DFT results

r²SCAN+rVV10//rev-vdW-DF2 predicts that adsorbed SiH3Cl on Si-terminated Mo3Si(110) carrying 8.9 pre-adsorbed Cl per nm² (supercell area of 1.35 nm²) (remark: the same calculation in rev-vdW-DF2 missed its lab check on clean surfaces) has an adsorption energy, with more negative values meaning stronger binding of -0.33 eV.
r²SCAN on HSE06 geometries predicts that a vanadium dopant on a zirconium site in monoclinic zirconium(IV) oxide (P21/c) (charge 0, spin 1/2, about C1 symmetry, nucleus: O with 1 V at 1.87 Å and 2 Zr at 2.09 to 2.18 Å, 1.87 Å from the atom with the most spin) (remark: in a test radical the isotropic part was over 25% off the all-electron value) has a ¹⁷O hyperfine coupling (A_xx + A_yy + A_zz)/3 of 1.76 MHz and a ¹⁷O dipolar hyperfine coupling T (A∥ = a_iso + 2T) of -6.32 MHz.